Calculated properties

Formula	Case	Method	Remark	Shortest Au-Au distance within the cluster [Å]	Shortest distance to a surface Ru atom [Å]	Net Bader charge on the cluster [e]	Net Hirshfeld spin moment on the cluster [μB]	Adhesion energy against the free cluster frozen in this shape (positive if bound) [eV]
a 6-atom Au cluster on Ru(0001), with a quarter layer of O in hcp hollows (2×2)	lowest flat-lying form	r²SCAN+rVV10	the slab's magnetism may be an artefact	2.66	2.71	-0.78	0.0	10.49